Rb3InAs2 (space group Ibam) by r2SCAN+rVV10 => magnetic moment 0.00 μB per atom